Compound & Space group & System & Theory & Formation energy with Fermi level at valence band top (charge +2) [eV] & Formation energy with Fermi level at valence band top (charge +1) [eV] & Formation energy with Fermi level at valence band top (charge 0) [eV] & Formation energy with Fermi level at valence band top (charge -1) [eV] & Formation energy with Fermi level at valence band top (charge -2) [eV] \\
\hline
tetragonal MgCdGe₂As₄ & I4̄, No. 82 & germanium antisite on the magnesium site, in the growth that favours it most & r²SCAN+rVV10 with HSE06 band edges & -0.10 & 0.54 & 1.34 & 3.09 & 4.48 \\